Simulation summary

Li8Sr8Mg2Ga8Al13SiN31 in P1, neutral vacancy on the Ga sublattice (VGa), Ga-rich limit; r2SCAN meta-GGA; E_form: 1.35 eV
Cs2Cd3S4 in Ibam; r2SCAN meta-GGA; formation energy from the elements: -1.04 eV/atom
pyrite-type SiO2; PBE0; formation energy from the elements: -2.36 eV/atom; vs experiment: SiO2 (phase not stated): formation enthalpy -910.7 kJ/mol (298 K)
Nd2NiSn in Cmcm, (111) slab, spin-paired calculation; DFT (PBEsol); surface energy per unit area: 0.95 J m⁻²